Simulation summary

Crystal; Symmetry; System; Theory; Result
Sn2GeSeTe2; #156; (11-20) face, 4.3 Å film; r2SCAN; "average nearest-neighbor distance 2.763 Å; vertical distance between the film's topmost and bottommost nuclei 2.035 Å; shortest interatomic distance 2.573 Å"
Hf; Cmcm; -; r2SCAN+rVV10; density of states N(E) averaged over approximately EF ± 0.4 eV 0.775 states/eV per atom